Simulation summary

At the HSE06 on r2SCAN geometries level, Te_As at the As core of the perfect 60° dislocation in GaAs (No. 216) (Burgers vector 1/2⟨110⟩, line along ⟨110⟩, glide plane (111), core structure: glide set, with a 5/7 ring and a single period, one defect per 16.0 Å of line) (remark: not checked against measurements) shows a most stable charge state at the dislocation core with the Fermi level at mid-gap of 1 e and an equilibrium charge state q in the bulk for EF = E_VBM + Eg/2 of 1 e.
According to PBEsol, the band of the wag of NH2 bonded to Al (one mode per cell) at the reacting site after the step N-H* + Hf(NMe2)4 → N-Hf(NMe2)3* + HNMe2 on AlN(10-10) passivated with one NH2 group on every outermost Al and one H atom on every outermost N (0.9 nm² surface cell) (remark: not checked against measurements; the product may have lower forms; less sure, as it couples to atoms that were held; rough, from few k-points) has an IR intensity per cell summed over both in-plane directions of 290 km/mol.
According to PBEsol, the band of the symmetric Al-C stretch of CH3 bonded to Al (one mode per cell) at the reacting site after the step O-SiMe3* + AlMe3 → O-AlMe2* + SiMe4 (earlier: SiMe3(NMe2) binds at O-H and loses NMe2 as HNMe2) on Q³ α-cristobalite SiO2(101) surface (4.9 SiOH nm⁻²) (1.6 nm² surface cell) (remark: not checked against measurements; the product may have lower forms; less sure, as it couples to atoms that were held) has an IR band intensity per simulation cell (electric field along the surface normal) of 6.9 km/mol.
At the LDA level, a bilayer of GaSe-type Ga2SeTe (Te-Ga-Ga-Se from the bottom) on SnSe2 in AbC CaaC stacking (registry given bottom first, anions in caps, strained to a shared lattice constant a) (remark: not checked against measurements; rough, as the gap is nearly or fully closed) shows an energy relative to AbC AbbA stacking of 95.36 meV per unit cell, an interlayer separation measured between the facing planes of atoms of 3.901 Å and a potential step (top vacuum minus bottom vacuum) of 222.7 mV.
At the r2SCAN+rVV10 level, the band of the O-H stretch of hydrogen-bonded OH bonded to two Hf (one mode per cell) at the reacting site before the step O-H* + O-MoO2Cl* → (O)2MoO2* + HCl (earlier: MoO2Cl2 binds at O-H and loses Cl as HCl) on hydroxylated monoclinic HfO2(001), with 7.6 bridging OH per nm² (1.1 nm² cell) (remark: not checked against measurements) shows an IR band intensity per simulation cell (electric field along the surface normal) of 2.6 km/mol.
At the HSE06 on r2SCAN geometries level, iodine-doped cubic ZnS (space group F-43m), 3.12% S-site substitution, 8.0×10²⁰ cm⁻³ (neutral dopants in a periodic supercell, undoped r2SCAN lattice parameters, without SOC) (remark: this method missed its lab check) shows an optical band gap widening of the undoped host with the same number of electrons in the rigid-band model of 1.133 eV, an optical effective mass of the undoped host in the rigid-band approximation at the same electron concentration of 0.428 m0 and an unscreened intraband plasma energy ħω_p of the dopant-free host with the Fermi level rigidly shifted to the same electron density of 1.60 eV.
According to rev-vdW-DF2//r2SCAN+rVV10, the etch step H(g) → H (on the site's neighbour Ge), with the surface's Ge-Ge parted (the first reaction of H• near the Ge-Ge back bond of (*Ge)(*Si)GeH2; once the site has reacted with 1 H2) on (2×1) Si0.5Ge0.5(100) with one hydrogen atom chemisorbed on each atom of the surface dimers (near the site: one Ge that starts bonded to Si at 2.39, Ge at 2.43, Ge at 2.44 and Ge at 2.45 Å, 1.22 nm² cell) (remark: not checked against measurements; one random arrangement of the alloy) has a ΔE_rxn from isolated reactants to product of -1.02 eV.
According to r2SCAN molecular dynamics, one impact of a neutral 5 eV F atom on Si(100)-2×1 fully covered by Cl-Si-Si-Cl dimers (normal incidence aimed 1.91 Å from one Si and 0.14 Å from another, these lying 1.2 Å and 2.5 Å below the top respectively, slab at 0 K) (remark: not checked against measurements; one trajectory, not a mean) has a relaxed depth of the F that stays below the host's highest atom, negative above it of 1.4 Å, a broken-bond count in the slab among the atoms that remain, after relaxation of 1 and a new-bond count of the slab between retained atoms, after relaxing of 0.00.